Calculated properties

LDA run on AuPt2Zn (space group P4/mmm) finished: density of states within about 0.2 eV of the Fermi level = 0.757 states/eV per atom, mean Fermi velocity = 4.202 10⁵ m/s
r²SCAN run on Ge6SiC (space group P3m1), +0.75% biaxial strain in the (0001) plane finished: density of states within about 0.2 eV of the Fermi level = 0.058 states/eV per atom, energy relative to the unstrained cell = 1.356 meV/atom, mean in-plane stress, positive in tension = 1.446 GPa
r2SCAN-L run on ZrTaW2Ge2 (space group P4mm), on the lattice of ZrTaV2Ge2 finished: density of states within about 0.2 eV of the Fermi level = 0.519 states/eV per atom
HSE12 run on Zr4C3N (space group P4/mmm) finished: density of states within about 0.2 eV of the Fermi level = 0.151 states/eV per atom
HISS run on ThSi2-type YSi2 (space group I41/amd), +1.5% biaxial strain in the (001) plane, other dimensions held finished: density of states within about 0.2 eV of the Fermi level = 0.299 states/eV per atom
optPBE-vdW run on Ti3Au2NiInAl2 (space group Amm2) finished: density of states within about 0.2 eV of the Fermi level = 0.860 states/eV per atom
GGA-PBEsol run on ZrGe2 (space group Fddd) finished: density of states within about 0.2 eV of the Fermi level = 0.326 states/eV per atom
r2SCAN+rVV10 run on PdAg3N (space group Pm-3m) finished: density of states within about 0.2 eV of the Fermi level = 0.110 states/eV per atom